With r2SCAN+rVV10, we obtain for BaCuSF (P4/nmm) a theoretical density of 5.60 g/cm^3, a signed distance to the hull of all other phases (positive above) of -17 meV atom⁻¹ and a crystal binding energy relative to isolated atoms of 4.90 eV per atom. Calculations on PdS2 on MgAl2Se4 with r2SCAN+rVV10 with HSE06 band edges yield a conduction band offset ΔE_c (positive if lower in the bottom layer) of -0.691 eV. With r2SCAN+rVV10, we obtain for Fm-3m Pt(111) on P-4m2 InGaAs2(100) [zincblende (110)], fit 4 a minimum distance across the interface d_min of 2.35 angstrom and an interface dipole Δ of 1.54 eV. Calculations on the tetragonal ZrO2(001)/trigonal CaSb2O6(10-12) interface with r2SCAN+rVV10 with HSE06 band edges yield a valence band offset ΔE_v (positive if lower in the substrate) of 0.655 eV and a conduction band offset ΔE_c (positive if lower in the substrate) of 1.54 eV. With r2SCAN+rVV10, we obtain for orthorhombic YF3(010) covered by bcc Ta(100), lattice match 2 a minimum distance across the interface d_min of 2.17 angstrom and an interface dipole Δ of 0.983 eV. Calculations on amorphous SiO2/HfO2 with a mixed-oxide dipole layer (50% Ba, 50% In) with r2SCAN (remark: a learned potential made the glass) yield a Vth change of -0.942 V, a thickness increase of 2.74 angstrom and an energy per cation relative to the crystalline oxide of -0.677 eV. Calculations on La2ZrO5 (Pnma) with r2SCAN yield a modulus of elasticity in shear of 53 GPa and a tensile modulus of 139 GPa. With HSE06, we obtain for BeGeAs2 (I-42d) a calculated energy band gap of 1.28 eV. Calculations on cubic TaN(100) covered by hexagonal ScB2(10-11) with r2SCAN+rVV10 yield an interface separation energy of 2.66 J/m^2, a minimum distance across the interface d_min of 2.35 angstrom and a contact potential across the interface of 0.648 eV. With HSE06, we obtain for MgHgSn2P4 (I-4) a calculated energy band gap of 1.29 eV. Calculations on 4H SiC(11-20) covered by rock-salt KF(100) with r2SCAN+rVV10 yield an interface separation energy of 1.05 J/m^2, a minimum distance across the interface d_min of 1.74 angstrom and an interface dipole Δ of -4.52 eV. Calculations on the cubic Si(110)/orthorhombic LaGaO3(001) interface with r2SCAN+rVV10 with HSE06 band edges yield a valence band offset ΔE_v (positive if lower in the substrate) of 4.14 eV and a conduction band offset ΔE_c (positive if lower in the substrate) of -0.252 eV. Calculations on orthorhombic PtGe2(110)/orthorhombic AlInN2(100) [wurtzite (11-20)] with r2SCAN+rVV10 with HSE06 band edges (remark: this method failed a lab check: a barrier's change between two metals on one substrate) yield an n-type barrier height of 0.348 eV and a p-type barrier height of 2.17 eV. Calculations on O in Cu at 450 K with r2SCAN yield a ΔG_seg at grain boundaries of -0.882 eV, a grain boundary segregation energy for the lowest-energy site of -1.21 eV and a change in crystal volume due to one solute atom of 11.5 Å3. With r2SCAN+rVV10, we obtain for C2/m BiSe2(100) on P4/nmm SrHCl(001) an interface separation energy of 0.323 J/m^2, a minimum distance across the interface d_min of 2.97 angstrom and an interface dipole Δ of -0.565 eV. With r2SCAN+rVV10 with HSE06 band edges, we obtain for the orthorhombic Bi2S3(100)/tetragonal LaOF(100) interface a valence band offset ΔE_v (positive if lower in the substrate) of 1.00 eV and a conduction band offset ΔE_c (positive if lower in the substrate) of -3.77 eV. With r2SCAN with hybrid band edges, we obtain for a-Nd0.5Zn0.5O0.91N0.23 on top of GaN (remark: a learned potential made the glass; 4f levels left out) a VBO (barrier for holes) of -0.506 eV. With r2SCAN, we obtain for amorphous SiO2/HfO2 with a mixed-oxide dipole layer (75% Lu, 25% Ca) (remark: a learned potential made the glass) a Vth change of -0.442 V, a thickness increase of 2.33 angstrom and an energy per cation relative to the crystalline oxide of -0.070 eV. Calculations on a Ti/InP(001) Schottky junction with r2SCAN yield an interface energy per unit area of -1.70 J/m^2. With r2SCAN+rVV10, we obtain for orthorhombic Ag3AsS4(010) covered by fcc Pt(111) a minimum distance across the interface d_min of 2.24 angstrom and an interface dipole Δ of 0.550 eV. With r2SCAN+rVV10, we obtain for cubic SiC2N4(110) covered by tetragonal MgF2(110) an interface separation energy of 0.139 J/m^2, a minimum distance across the interface d_min of 2.19 angstrom and an interface dipole Δ of 2.38 eV. With r2SCAN+rVV10 with HSE06 band edges, we obtain for tetragonal ZrAl3(101)/rhombohedral InGaZnO4(11-20) (remark: this method failed a lab check: a barrier's change between two metals on one substrate) an n-type barrier height of -0.0852 eV and a p-type barrier height of 3.07 eV. Calculations on cubic GaAs(100) covered by tetragonal LiOH(001) with r2SCAN+rVV10 yield an interface separation energy of 0.369 J/m^2, a minimum distance across the interface d_min of 1.98 angstrom and an interface dipole Δ of -2.59 eV. With r2SCAN+rVV10, we obtain for I-42m Cu2WS4(001) on F-43m ZnSe(110), fit 2 an interface separation energy of 0.260 J/m^2, a minimum distance across the interface d_min of 2.90 angstrom and an interface dipole Δ of -0.323 eV. With r2SCAN+rVV10 with HSE06 band edges, we obtain for the tetragonal InGaAs2(001) [zincblende (100)]/orthorhombic PdSe2(001) interface a valence band offset ΔE_v (positive if lower in the substrate) of 0.369 eV. With r2SCAN+rVV10, we obtain for tetragonal Cu2HgSiTe4(001) covered by hexagonal AlB2(10-12) (remark: this method failed a lab check: work of separation) an interface separation energy of 1.03 J/m^2. With r2SCAN+rVV10, we obtain for orthorhombic PbZrO3(001) covered by WC-type ZrTe(10-10) a minimum distance across the interface d_min of 3.13 angstrom and an interface dipole Δ of -0.0302 eV. With r2SCAN+rVV10, we obtain for P63/mmc Mg(0001) on F-43m InP(111)A, fit 2 a minimum distance across the interface d_min of 2.46 angstrom and an interface dipole Δ of -0.795 eV. With r2SCAN+rVV10, we obtain for rhombohedral InSe(0001) covered by tetragonal ZrSiS(001) a minimum distance across the interface d_min of 3.59 angstrom and an interface dipole Δ of 0.0270 eV. With r2SCAN+rVV10, we obtain for cubic Ca3SnO(110) covered by chalcopyrite CuAlTe2(110) an interface separation energy of 0.957 J/m^2, a minimum distance across the interface d_min of 2.67 angstrom and an interface dipole Δ of 1.64 eV. With r2SCAN+rVV10, we obtain for trigonal HfS2(0001) covered by rhombohedral Ti5Al2C3(0001) a minimum distance across the interface d_min of 2.33 angstrom and an interface dipole Δ of -0.517 eV. Calculations on tetragonal TlInSe2(100) covered by 4H-CdBr2(0001) [4H polytype] with r2SCAN+rVV10 yield an interface separation energy of 0.182 J/m^2, a minimum distance across the interface d_min of 3.65 angstrom and an interface dipole Δ of -0.108 eV.